CsRb2TeF [P4/mmm] by SevenNet-l3i5 (machine-learned potential) (remark: without LO-TO splitting) => highest phonon wavenumber at q = 0 (without LO–TO splitting) 140 cm⁻¹